First-principles data

compound, symmetry, system, theory, remark, formation energy [eV]
CdHg₂Te₃, No. 25, "neutral missing Hg atom (site 3 of 3), 24-atom supercell, elemental reference states", r²SCAN+SOC, doubtful: it includes the strain energy of another functional's geometry, 1.75
CdGa4O7, C2/c, "neutral O interstitial, 24-atom cell, from the pure elements", r²SCAN+D3(BJ)-ATM, -, 1.65
NaScIn2Cl6, R3, "neutral In vacancy (site 1 of 2), 30-atom cell, from the pure elements", r2SCAN, -, 1.60
In2Al2N3As, Pm, "neutral Al-on-In antisite (site 2 of 4), 32-atom cell, from the pure elements", r²SCAN+D3(BJ)-ATM, -, -1.99
O₈ScSi₂Ta, No. 82, "neutral missing Si atom (site 1 of 2), 48-atom supercell, elemental reference states", MACE-MPA-0 (machine-learned potential), -, 13.13
AtPSr₂, No. 166, "neutral At on the Sr site, 28-atom supercell, elemental reference states", WC, doubtful: it includes the strain energy of another functional's geometry, 3.48
Ir3CoSi2, Pmc21, "neutral Ir vacancy (next to 8 Ir and 5 Si), 24-atom cell, from the pure elements", r²SCAN+rVV10, doubtful: it includes the strain energy of another functional's geometry, 1.23
RbSTl, No. 160, "neutral H interstitial defect, 36-atom supercell, elemental reference states", HSE06, -, 1.32
V2W, Fd-3m, "neutral V vacancy, 24-atom cell, W-rich", HSE06, doubtful: it includes the strain energy of another functional's geometry, 3.21
Co₂Si₃W, No. 115, "neutral Co on the Si site (site 2 of 3), 24-atom supercell, elemental reference states", WC, doubtful: it includes the strain energy of another functional's geometry, 2.94
FeAl2B2, P4/mbm, "neutral B interstitial, 40-atom cell, from the pure elements", vdW-DF2, doubtful: it includes the strain energy of another functional's geometry, 2.46
HNa₃Te, No. 221, "neutral missing H atom, 40-atom supercell, elemental reference states", vdW-DF2, doubtful: it includes the strain energy of another functional's geometry, 1.61
BaCaCdSb₂, No. 36, "neutral Sb on the Cd site, 30-atom supercell, elemental reference states", LDA, doubtful: it includes the strain energy of another functional's geometry, 1.37
Ba4Pd3, I-43d, "neutral Pd vacancy, 28-atom cell, Ba-rich", PBEsol, -, -0.24
Hf4CuGaC2, P-6m2, "neutral Ga-on-Hf antisite (site 2 of 2), 32-atom cell, from the pure elements", r2SCAN, -, 2.14
As₆MoTaW₂, No. 8, "neutral missing W atom (6-fold site), 30-atom supercell, elemental reference states", MS-PBEl, doubtful: it includes the strain energy of another functional's geometry, 1.89